Calculated properties

Hf5Ga2Bi (space group I4/mcm); r2SCAN; states at Fermi level with spin-orbit coupling: 0.84 per eV per atom
NiIr2 (space group Immm); r2SCAN; states at Fermi level with spin-orbit coupling: 1.03 per eV per atom; cohesive energy with spin-orbit coupling: 5.80 eV/atom
CsFePuS3 (space group P21/m); r²SCAN+rVV10; states at Fermi level with spin-orbit coupling: 0.16 per eV per atom
MgZrPt2Bi2 (space group I-42d); r2SCAN; states at Fermi level with spin-orbit coupling: 0.03 per eV per atom
MoCrIr2 (space group P4/mmm); r2SCAN; states at Fermi level with spin-orbit coupling: 0.73 per eV per atom
V2CSb (space group R-3m); r2SCAN; states at Fermi level with spin-orbit coupling: 0.37 per eV per atom
BaPt2Ge (space group Pmmn); r2SCAN; states at Fermi level with spin-orbit coupling: 0.35 per eV per atom
Ta2S8At (space group I422); r²SCAN+rVV10; states at Fermi level with spin-orbit coupling: 0.25 per eV per atom
Y12Co6Te (space group Im-3); r2SCAN; states at Fermi level with spin-orbit coupling: 0.59 per eV per atom
LaPtGa (space group P63/mmc); r2SCAN; states at Fermi level with spin-orbit coupling: 0.67 per eV per atom
Sr2PdSn6 (space group P-3m1); r2SCAN; states at Fermi level with spin-orbit coupling: 0.37 per eV per atom
LaHf4N6 (space group Cmcm); r2SCAN; states at Fermi level with spin-orbit coupling: 0.10 per eV per atom; cohesive energy with spin-orbit coupling: 7.07 eV/atom
BaMgPt2Al (space group I-4m2); r2SCAN; states at Fermi level with spin-orbit coupling: 0.43 per eV per atom
WFe4Ni (space group F-43m); r2SCAN; states at Fermi level with spin-orbit coupling: 0.88 per eV per atom; cohesive energy with spin-orbit coupling: 4.89 eV/atom
MgHfIrCu (space group F-43m); r2SCAN; states at Fermi level with spin-orbit coupling: 0.54 per eV per atom; cohesive energy with spin-orbit coupling: 5.02 eV/atom
IrPtGa2 (space group P4/mmm); r2SCAN; states at Fermi level with spin-orbit coupling: 0.26 per eV per atom
WPd2Pt2 (space group C2/m); r2SCAN; states at Fermi level with spin-orbit coupling: 0.69 per eV per atom
FeAuZn (space group P4/nmm); r2SCAN; states at Fermi level with spin-orbit coupling: 0.37 per eV per atom
TaNiCu2 (space group Pmmn); r2SCAN; states at Fermi level with spin-orbit coupling: 0.50 per eV per atom; cohesive energy with spin-orbit coupling: 5.03 eV/atom
UTaN2 (space group Pnma); r2SCAN; states at Fermi level with spin-orbit coupling: 0.46 per eV per atom
VCrIr3 (space group P-1); r2SCAN; states at Fermi level with spin-orbit coupling: 0.69 per eV per atom; cohesive energy with spin-orbit coupling: 5.81 eV/atom
Sc6IrAg5 (space group Immm); r2SCAN; states at Fermi level with spin-orbit coupling: 0.66 per eV per atom
Ba2AuAl7 (space group P4mm); r2SCAN; states at Fermi level with spin-orbit coupling: 0.32 per eV per atom
Ca4PtBiO (space group I4mm); r²SCAN+rVV10; states at Fermi level with spin-orbit coupling: 0.36 per eV per atom
Pd2Pt2Cu3 (space group C2/m); r2SCAN; states at Fermi level with spin-orbit coupling: 0.87 per eV per atom
AuI2 (space group C2/m); r²SCAN+rVV10; states at Fermi level with spin-orbit coupling: 0.60 per eV per atom
TiMn2Pt3 (space group Cmmm); r2SCAN; states at Fermi level with spin-orbit coupling: 0.47 per eV per atom; cohesive energy with spin-orbit coupling: 5.23 eV/atom
Ir (space group R-3m); r2SCAN; states at Fermi level with spin-orbit coupling: 1.06 per eV per atom; cohesive energy with spin-orbit coupling: 6.33 eV/atom [measured: Ir (Fm-3m): cohesive energy 159.9 kcal/mol (heat of atomization)]
YPt7Sn2P2 (space group I4/mmm); r2SCAN; states at Fermi level with spin-orbit coupling: 0.29 per eV per atom
Pd4In3Sn (space group Im-3m); r2SCAN; states at Fermi level with spin-orbit coupling: 0.28 per eV per atom
HfMn3Pt12 (space group P4/mmm); r2SCAN; states at Fermi level with spin-orbit coupling: 0.69 per eV per atom; cohesive energy with spin-orbit coupling: 5.49 eV/atom
Chevrel-phase PuMo6Se8; r2SCAN; states at Fermi level with spin-orbit coupling: 0.53 per eV per atom